crystal & symmetry & system & functional & remark & result \\
\hline
antifluorite Mg2Sn & Fm-3m & -1.5% biaxial strain in the (001) plane & PET-MAD-S 1.6 (machine-learned potential) & - & energy relative to the unstrained cell 3.340 meV/atom; mean in-plane stress, positive in tension -1.436 GPa \\
ZnO (zinc monoxide) & F-43m & (111) in-plane biaxial strain of +1.5% & PET-OMAD-S (machine-learned potential) & - & energy relative to the unstrained cell 3.902 meV/atom; mean in-plane stress, positive in tension 3.474 GPa \\
Mg3ZnO4 & P4/mmm & -1.6% biaxial strain in the (001) plane & r²SCAN & - & energy relative to the unstrained cell 5.459 meV/atom; mean in-plane stress, positive in tension -5.821 GPa \\
ZnSiN$_{2}$ (zinc silicon nitride) & R3m & (0001) in-plane biaxial strain of +1.5% & SevenNet-l3i5+D3(BJ) (machine-learned potential) & - & energy relative to the unstrained cell 5.920 meV/atom; mean in-plane stress, positive in tension 5.943 GPa \\
InNaSe$_{2}$ & R-3m & (0001) in-plane biaxial strain of +3.6% & PET-MAD-S 1.6+D3(BJ) (machine-learned potential) & - & energy relative to the unstrained cell 19.72 meV/atom; mean in-plane stress, positive in tension 3.571 GPa \\
AlSrSiH & P3m1 & (0001) in-plane biaxial strain of -2.25%, no out-of-plane cell relaxation & GGA-PBEsol & - & energy relative to the unstrained cell 12.52 meV/atom; mean in-plane stress, positive in tension -4.899 GPa \\
ZnMgO$_{2}$ & R3m & +2.25% uniaxial strain parallel to [11-20] & rigid-ion Morse (force field) & - & energy relative to the unstrained cell 1.491 meV/atom; uniaxial stress, positive in tension 1.711 GPa \\
BN & F-43m & -2% biaxial strain in the (111) plane & PET-OMat-S (machine-learned potential) & - & energy relative to the unstrained cell 15.59 meV/atom; mean in-plane stress, positive in tension -21.85 GPa \\
wurtzite boron monophosphide & - & (0001) in-plane biaxial strain of +2%, no out-of-plane cell relaxation & PET-OMAD-S (machine-learned potential) & - & energy relative to the unstrained cell 12.06 meV/atom; mean in-plane stress, positive in tension 8.007 GPa \\
zinc blende aluminium arsenide & - & uniaxial [111] strain of -3%, laterally clamped & GFN1-xTB (tight binding) & - & energy relative to the unstrained cell 7.543 meV/atom; uniaxial stress, positive in tension -3.751 GPa \\
zinc blende ZnS & - & uniaxial [111] strain of +1.5%, laterally clamped & Stillinger-Weber (force field) & - & energy relative to the unstrained cell 1.411 meV/atom; uniaxial stress, positive in tension 1.490 GPa \\
GaAl2NP2 & P3m1 & -2.25% biaxial strain in the (0001) plane & PET-MAD-S 1.6 (machine-learned potential) & - & energy relative to the unstrained cell 11.41 meV/atom; mean in-plane stress, positive in tension -5.018 GPa \\
Ge$_{5}$Si & P3m1 & (11-20) in-plane biaxial strain of +0.75% & PET-OMAD-S (machine-learned potential) & - & energy relative to the unstrained cell 1.185 meV/atom; mean in-plane stress, positive in tension 1.101 GPa \\
zinc blende cadmium(II) telluride & F-43m & (111) in-plane biaxial strain of +2.25%, no out-of-plane cell relaxation & LDA & - & energy relative to the unstrained cell 9.900 meV/atom; mean in-plane stress, positive in tension 2.168 GPa \\
KTaO$_{3}$ (potassium metatantalate) & Pm-3m & (001) in-plane biaxial strain of -1% & PET-OMAD-S+D3(BJ) (machine-learned potential) & - & energy relative to the unstrained cell 4.033 meV/atom; mean in-plane stress, positive in tension -5.317 GPa \\
Ag (metallic silver) & Fm-3m & +4.5% [110]/[001] shear strain & GGA-PBEsol & doubtful & energy relative to the unstrained cell 3.457 meV/atom \\
griceite (lithium fluoride) & - & uniaxial [001] strain of +1.5%, laterally clamped & GGA-PBE & - & energy relative to the unstrained cell 0.635 meV/atom; uniaxial stress, positive in tension 1.562 GPa \\
Ca3NSb & Pm-3m & +1.2% uniaxial strain along [001] & PBE+D3 & - & energy relative to the unstrained cell 1.283 meV/atom; uniaxial stress, positive in tension 1.494 GPa \\
SiGe & P-6m2 & +3.6% biaxial strain in the (0001) plane, other dimensions held & GFN1-xTB (tight binding) & - & energy relative to the unstrained cell 30.06 meV/atom; mean in-plane stress, positive in tension 5.099 GPa \\
InGaN2 & P-4m2 & +1.2% uniaxial strain along [001] & PW91 & - & energy relative to the unstrained cell 0.703 meV/atom; uniaxial stress, positive in tension 1.485 GPa \\
β-cristobalite silicon(IV) oxide & I-42d & +1% uniaxial strain parallel to [001] & PET-OMAD-S+D3(BJ) (machine-learned potential) & - & energy relative to the unstrained cell 0.337 meV/atom; uniaxial stress, positive in tension 0.747 GPa \\
zinc blende gallium(III) antimonide & - & (110) in-plane biaxial strain of +1.5%, no out-of-plane cell relaxation & GGA-PBE & - & energy relative to the unstrained cell 4.571 meV/atom; mean in-plane stress, positive in tension 1.557 GPa \\
gamma-TiAl & P4/mmm & +2% uniaxial strain along [110], other dimensions held & MEAM (force field) & - & energy relative to the unstrained cell 3.618 meV/atom; uniaxial stress, positive in tension 3.446 GPa \\
zinc blende gallium monoarsenide & - & (001) in-plane biaxial strain of -2% & Tersoff (force field) & - & energy relative to the unstrained cell 7.963 meV/atom; mean in-plane stress, positive in tension -2.906 GPa \\
NaTlO2 & R-3m & -3% biaxial strain in the (0001) plane, other dimensions held & PET-MAD-S 1.6 (machine-learned potential) & - & energy relative to the unstrained cell 20.42 meV/atom; mean in-plane stress, positive in tension -8.727 GPa \\
rock-salt CaS & Fm-3m & +1.5% biaxial strain in the (001) plane & PET-OMAD-S+D3(BJ) (machine-learned potential) & - & energy relative to the unstrained cell 4.599 meV/atom; mean in-plane stress, positive in tension 2.218 GPa \\
cubic BAs & F-43m & +2.4% biaxial strain in the (110) plane & LDA & - & energy relative to the unstrained cell 16.83 meV/atom; mean in-plane stress, positive in tension 8.143 GPa \\
Zn$_{2}$CaSb$_{2}$ & P-3m1 & (0001) in-plane biaxial strain of -1.5%, no out-of-plane cell relaxation & r²SCAN+D4 & - & energy relative to the unstrained cell 5.130 meV/atom; mean in-plane stress, positive in tension -2.252 GPa \\
HfSiC$_{2}$ & P3m1 & (0001) in-plane biaxial strain of +1.6%, no out-of-plane cell relaxation & GGA-PBEsol & - & energy relative to the unstrained cell 7.313 meV/atom; mean in-plane stress, positive in tension 5.795 GPa \\
β-Sn & I41/amd & +2.4% biaxial strain in the (001) plane & PBE+D3(BJ) & doubtful & energy relative to the unstrained cell 7.183 meV/atom \\
B$_{2}$NAs & P-4m2 & (001) in-plane biaxial strain of -1% & optB86b-vdW & - & energy relative to the unstrained cell 2.712 meV/atom; mean in-plane stress, positive in tension -4.436 GPa \\
B2 TiRu & Pm-3m & +1% biaxial strain in the (110) plane & PET-OMat-S (machine-learned potential) & - & energy relative to the unstrained cell 3.283 meV/atom; mean in-plane stress, positive in tension 3.521 GPa \\